DFT results

| formula | symmetry | system | method | remark | γ_surf [J/m^2] | measured |
|---|---|---|---|---|---|---|
| gamma-iron disilicide | - | (111) slab, 15.6 Å film | GGA-PBE | - | 1.4 | - |
| iron diantimonide (FeSb2) | Pnnm | (001) slab, 4.7 Å film | GGA-PBEsol | doubtful | 1.1 | - |
| Mg2 Pt1 Si1 | P63/mmc | (10-10) slab, 11.1 Å film | PET-OMat-S (machine-learned potential) | - | 1.3 | - |
| HfTiGe2 | Amm2 | (010) surface, 7.6 Å film | MACE-MPA-0 (machine-learned potential) | doubtful | 1.6 | - |
| AgCdIn | Fmmm | (110) surface, 4.7 Å film | SevenNet-l3i5 (machine-learned potential) | - | 0.4 | - |
| Bi1 Cu1 O1 Te1 | P4/nmm | (100) slab, 6.0 Å film | r2SCAN meta-GGA | doubtful: it includes the strain energy of another functional's geometry | 0.5 | - |
| Cu1 Ni3 Pt2 | P2/m | (001) slab, 6.2 Å film | DFT-LDA | - | 2.0 | - |
| dhcp cobalt | - | (0001) slab, 6.0 Å film | GGA-PBE | doubtful: it includes the strain energy of another functional's geometry | 2.1 | Co (phase not stated): mean surface energy = 2.282 J/m² (high temperature, printed temperature unit doubtful) |
| As3 Hg2 I1 | C2/c | (001) slab, 16.6 Å film | MS2 | doubtful: it includes the strain energy of another functional's geometry | 0.5 | - |
| LaAu | Cmcm | (010) surface, 5.7 Å film | r2SCAN meta-GGA | doubtful: it includes the strain energy of another functional's geometry | 0.8 | - |
| Ag1 In2 | P-3m1 | (10-11) slab, 5.4 Å film | GGA-PBE | - | 0.5 | - |
| Sc2InN3 | C2/m | (100) surface, 14.4 Å film | GGA-PBEsol | - | 2.2 | - |
| TaGe2 | P6222 | (0001) surface, 6.7 Å film | r2SCAN meta-GGA | doubtful: it includes the strain energy of another functional's geometry | 1.9 | - |
| Zn2SSe | Pmc21 | (010) surface, 20.5 Å film | Stillinger-Weber (force field) | - | 0.9 | - |
| beta-tin nitride | - | (0001) slab, 5.2 Å film | GGA-PBE | - | 1.5 | - |
| Au1 Cu1 Sn8 | C222 | (010) slab, 11.6 Å film | r2SCAN meta-GGA | doubtful: it includes the strain energy of another functional's geometry | 0.4 | - |